First-principles data

* YAgSeTe (R-3m): PET-OMat-S (machine-learned potential) lowest optical phonon at the zone centre (negative if imaginary) 39.30 cm⁻¹
* Cu<sub>2</sub>HgGeTe<sub>2</sub>SSe (Cm): r2SCAN meta-GGA lowest optical phonon at the zone centre (negative if imaginary) 25.10 cm⁻¹
* pilsenite (Bi4Te3) (R-3m): PET-OMAD-S (machine-learned potential) lowest optical phonon at the zone centre (negative if imaginary) 35.53 cm⁻¹
* AgInTe2 (I-42d): r2SCAN meta-GGA lowest optical phonon at the zone centre (negative if imaginary) 29.05 cm⁻¹
* RaMgSbH (P3m1): HSE06 hybrid DFT lowest optical phonon at the zone centre (negative if imaginary) 78.57 cm⁻¹
* fluorite-type AuIn<sub>2</sub>, uniaxial ε_[110] = +1.5%, ε<sub>⊥</sub> = 0: DFT (PBEsol) lowest optical phonon at the zone centre (negative if imaginary) 111.3 cm⁻¹
* HfCoNiSi<sub>3</sub> (R3m), (0001) in-plane biaxial strain of -1%: PET-OMAD-S (machine-learned potential) lowest optical phonon at the zone centre (negative if imaginary) 118.5 cm⁻¹
* Y2SH4 (R-3m): HSEsol lowest optical phonon at the zone centre (negative if imaginary) 118.8 cm⁻¹